How well do first-principles methods describe N2H2O2 (C2/c)?

Formation energy
- calculated, rev-vdW-DF2: -0.301 eV/atom
- measured: -89.5 kJ/mol, or -0.155 eV/atom (formation enthalpy, solid, 298.15 K, nitroazane)